Calculated properties

Crystal  Symmetry  Case  Functional  Remark  Result
amorphous InGaZnO4 of low density (5.24 g/cm³)  -  O atom (bonded to 2 In and 1 Ga; 2.92 Å from the defect) at an O vacancy holding one H (charge -1; as H on metal; the missing O was bonded to 2 Ga and 1 Zn; nearest metals Zn at 1.5 Å, Ga at 1.7 Å, Ga at 2.1 Å, In at 3.3 Å and In at 3.8 Å)  LAK on r2SCAN geometries  such values missed their lab check; a learned potential made the glass; metals trap two of the electrons, and in HSE06 such forms are almost never as stable as charge +1  ¹⁷O NMR quadrupolar coupling parameter C_Q 5.25 MHz
Cl substituting for Si at the Σ9 (221)[1-10] symmetric tilt grain boundary in fluorite CoSi2  -  0.79 solute atoms per nm²  r2SCAN  -  shortest Cl–Co interatomic distance 2.16 Å; shortest Cl–Si interatomic distance 2.32 Å; net atomic charge of the Cl solute from Bader analysis -0.68 e; change in grain boundary normal expansion with respect to the clean boundary 0.03 Å
amorphous indium gallium zinc oxide with an atomic ratio of In:Ga:Zn = 2:1:2  -  28 Zn atoms, quenched, defect-free, sample ID 4  r2SCAN  not checked against measurements; a learned potential made the glass  width (standard deviation) of the distribution of initial-state 1s shifts over zinc atoms 0.24 eV; lowest Zn 1s binding energy relative to the mean over Zn atoms (initial state) -0.55 eV; largest positive deviation of the initial-state Zn 1s core-electron binding energy (CEBE) from its mean over the atoms 0.47 eV
the reaction CH3C(CH2)CH2* → tmm* + H* on Cu(111)  -  tmm: trimethylenemethane  non-spin-polarized r2SCAN+rVV10//rev-vdW-DF2 in VASP  the same calculation in rev-vdW-DF2 missed its lab check; these minima needn't be the lowest  E$_a$ (forward, from the last local minimum before the TS) 0.957 eV; reverse E$_a$ from the product-side minimum next to the TS 0.491 eV
Rh$_7$La$_2$  R$\bar{3}$m, #166  geometry optimized at the r²SCAN level  PBEsol  -  ρλ along the a axis at constant λ 11.5 ×10⁻¹⁶ Ω m²; resistivity–mean free path product for transport along c, constant-λ approximation 22.8 ×10⁻¹⁶ Ω m²; resistivity × mean free path (constant MFP, based on direction-averaged conductivity) 13.7 ×10⁻¹⁶ Ω m²
cleavage of hydrogen from surface-bound C$_2$H$_5$, with C$_2$H$_4$ and H both staying adsorbed, on tetragonal MoSi$_2$(112) terminated by silicon  -  -  harmonic transition-state theory on optB88-vdW//rev-vdW-DF2  the same calculation in rev-vdW-DF2 missed its lab check on barriers  200 °C forward rate constant, log10(k/s⁻¹) -5.2; 300 °C forward rate constant, log10(k/s⁻¹) -2.0; 400 °C forward rate constant, log10(k/s⁻¹) 0.3; 300 °C reverse rate constant per site at unit coverages, log10(k/s⁻¹) 0.8
gas-phase dissociation MoEt → Mo + C2H5  -  -  CCSD(T)//ωB97X-D3(BJ)  not checked against measurements  BDE at 0 K 1.86 eV
the reaction cyclo[CCHCHCH(O)CHCH]* + O* → cyclo[CCCHCH(O)CHCH]* + OH* on Ru(10-15)  -  -  rev-vdW-DF2  -  C-H bond length in the transition state (breaking bond) 1.47 Å; transition-state H–O distance for the bond being formed 1.31 Å; magnitude of the imaginary vibrational wavenumber at the saddle point, slab kept rigid 1637 cm-1; Bader charge on the adsorbate in the transition state (net) -1.88 e; zero-point energy contribution to the forward activation barrier -0.18 eV
hexagonal GaN  -  Fe$_{\mathrm{Ga}}$, charge -1, spin 2, about Cs symmetry, nucleus: Ga with 4 N at 1.92 to 1.96 Å, 3.15 Å from the atom with the most spin  PBEsol on HSE06 geometries  not a gapped ground state in this method; the isotropic part lacks core polarization  isotropic hyperfine parameter a(⁶⁹Ga) 8.83 MHz; b(⁶⁹Ga) (axial hf term, A∥ = a + 2b) 0.76 MHz
alpha-quartz SiO$_2$  P3$_2$21, #154  Ag$_{\mathrm{Si}}$, charge-state-specific ground-state geometry  DD-r2SCAN  depends on the cell's size; not checked against measurements  lowest principal elastic dipole moment at charge -1 and E$_F$ = E$_v$ (positive sign: defect expands the lattice) 2.7 eV; middle principal elastic dipole moment at charge -1, Fermi level at VBM (sign convention: positive expands the crystal) 2.9 eV; most positive principal value of the elastic dipole tensor for charge state -1, Fermi level pinned at the VBM (positive for an expansive defect) 18.1 eV
Ir-for-W substitution in amorphous Ru$_{46}$W$_{28}$N$_{26}$  -  sample mean, one value per site  r2SCAN  a learned potential made the glass  Bader charge of Ir -0.04 e; Bader volume of Ir 15.9 Å³; magnetic moment of the iridium atom, m(Ir) 0.0 μ_B; d$_{NN}$ of Ir 2.05 Å
rutile TiO2  P42/mnm  Sc on Ti's site  r2SCAN with HSE06 band edges  less sure for a partly filled d or f shell; a charge may not be stable; the host's gap is unsure; this method missed its lab check  (+/-) CTL above the VBM 0.04 eV; (+/-) CTL below the CBM 3.34 eV
a Ge dangling bond (backed by two Ge and one O) near the interface of Al2O3 on Ge(001)  -  0.3 Å into the Ge from interface 2, the lower (001) face of Ge against Al2O3, total charge 0, reaction: Ge• + H2 → Ge-H + H  LC-ωPBE  one path at one site in one model; the released atom ends up bonded, not free; an end point may not be fully relaxed; more than one step, with one saddle converged; not checked against measurements  transition-state energy relative to the isolated neutral dangling bond and gas-phase H$_2$ 1.32 eV
gas-phase dissociative ionization e⁻ + GeH2(NMe2)2 → GeH2(NMe2)⁺ + NMe2 + 2 e⁻  -  -  B2GP-PLYP-D3(BJ)//ωB97X-D3(BJ)  not checked against measurements  thermodynamic threshold energy at 0 K 9.39 eV
amorphous indium gallium zinc oxide with an atomic ratio of In:Ga:Zn = 5:1:6  -  In atom (neighbours O at 2.06, 2.11, 2.20 and 2.21 Å; nearest metal Zn at 3.02 Å; 1.96 Å from the defect) with the most spin in its sphere at an O vacancy (charge +1; the missing O was bonded to 1 In, 1 Ga and 2 Zn; nearest metals Ga at 1.9 Å, In at 2.0 Å, Zn at 2.0 Å, Zn at 2.8 Å and Zn at 2.9 Å)  HSE06 on r2SCAN geometries  a learned potential made the glass; it may ionize in a larger cell; this form is never the stable one in HSE06  spin-up minus spin-down s-electron count in the atomic PAW sphere 0.092 electrons; p component of the local spin magnetization in the PAW sphere 0.079 electrons; local d spin magnetization in the PAW sphere 0.010 electrons
r-TiO$_2$ (rutile phase)  -  (101) thin film, in-plane strain 50% of that for lattice matching to RuO$_2$, film space group P21/c  r2SCAN+rVV10  not checked against measurements  E(strained) − E(stress-free) 3.8 meV per formula unit; mean in-plane stress (positive for tension) -2.6 GPa; in-plane strain imposed via the basal lattice parameter (positive = tensile) -1.29 %; in-plane epitaxial strain applied through c (positive for tension) 2.63 %